V2Al (#69) by DFT-r2SCAN → ΔHf -0.18 eV atom⁻¹
HgGa2Se2 (#166) by r2SCAN+D4 → ΔHf -0.51 eV atom⁻¹
LiTaO3 (P-1), no spin by r2SCANh → ΔHf -2.86 eV atom⁻¹ [experimental value: LiTaO3 (hexagonal, R3c): formation enthalpy -1419.2 kJ/mol (298 K)]
Sc4PdTe (#11) by DFT-r2SCAN → ΔHf -0.77 eV atom⁻¹
gamma-orthorhombic boron by r2SCAN+rVV10 → ΔHf 0.03 eV atom⁻¹ [experimental value: B (amorphous): formation enthalpy 0.9 kcal/mol, or 0.039 eV/atom (298 K)]
LaSn5 (#71) by r2SCAN+rVV10 → ΔHf -0.39 eV atom⁻¹
CsZnBi (#187) by r2SCAN+rVV10 → ΔHf -0.38 eV atom⁻¹
Sb2AsTe (#166) by r2SCAN+rVV10 → ΔHf 0.05 eV atom⁻¹
W5Si3-type pentavanadium trisilicide by DFT-PBEsol → ΔHf -0.64 eV atom⁻¹ [experimental value: formation enthalpy -115 kcal/mol (tetragonal, 298 K)]
GdMnTeO6 (C2/c) by DFT-r2SCAN → ΔHf -2.19 eV atom⁻¹
CsAuGeSe3 (#12) by r2SCAN+rVV10 → ΔHf -0.65 eV atom⁻¹
UHf2N4 (#63) by DFT-r2SCAN → ΔHf -1.85 eV atom⁻¹
BaCd3Ga (#107) by r2SCAN+rVV10 → ΔHf -0.36 eV atom⁻¹
MgAu14In (#38) by DFT-r2SCAN → ΔHf -0.10 eV atom⁻¹
ordered BaZr0.125Ti0.875O3 (#107) by DFT-r2SCAN → ΔHf -3.43 eV atom⁻¹
Y8C3O2 (C2/m) by DFT (LDA) → ΔHf -1.27 eV atom⁻¹